Computed values

* BiNiO3 in Pm-3m: SCAN (remark: doubtful: it includes the strain energy of another functional's geometry) total energy with respect to the R-3c structure 79.66 meV atom⁻¹
* CO2 in Cmce: MACE-MPA-0 (machine-learned potential) (remark: doubtful: it includes the strain energy of another functional's geometry) total energy with respect to the R-3c structure 2.77 meV atom⁻¹
* α-nitrogen (N), input structure: Pa-3: r²SCAN+D3(BJ) total energy with respect to the R-3c structure -1.72 meV atom⁻¹
* CSe2 in P6_3/mmc: MACE-MPA-0 (machine-learned potential) (remark: doubtful: it includes the strain energy of another functional's geometry) total energy with respect to the R-3c structure 912.5 meV atom⁻¹
* LaNiO3 in Imma: LDA (remark: doubtful: it includes the strain energy of another functional's geometry) total energy with respect to the R-3c structure 0.26 meV atom⁻¹